First-principles data

Crystal & Space group & Functional & Remark & Result \\
\hline
LiRh₃ & Imm2, orthorhombic & r2SCAN meta-GGA & not checked against measurements & share of the projected density of states at the Fermi level (Li s orbitals) 1 %; share of the projected density of states at the Fermi level (Rh s orbitals) 5 %; share of the projected density of states at the Fermi level (Rh p orbitals) 2 %; share of the projected density of states at the Fermi level (Rh d orbitals) 92 % \\
HfOsGe & P6̄2m, hexagonal & r2SCAN meta-GGA & not checked against measurements; the lattice has imaginary phonons at 295 K in one or more functionals & share of the projected density of states at the Fermi level (Ge s orbitals) 1 %; share of the projected density of states at the Fermi level (Ge p orbitals) 14 %; share of the projected density of states at the Fermi level (Ge d orbitals) 1 % \\